First-principles data

HSE06 on r2SCAN geometries gives a Ga atom (bonded to 4 O; 3.10 Å from the defect) at an O vacancy with one H 2.5 Å away (charge -1; as H on metal; the missing O was bonded to 1 In and 2 Zn; the metals nearest to the vacant site are Zn at 1.2 Å, In at 1.9 Å, Zn at 2.8 Å, Ga at 3.1 Å and Ga at 3.4 Å) in low-density non-crystalline InGaZnO4 (mass density 5.24 g/cm³) (remark: such values missed their lab check; a learned potential made the glass; metals trap two of the electrons, and in HSE06 such forms are almost never as stable as charge +1; the sign means little, as η is near 1) a nuclear quadrupole coupling constant C_Q of ⁷¹Ga of 14.6 MHz.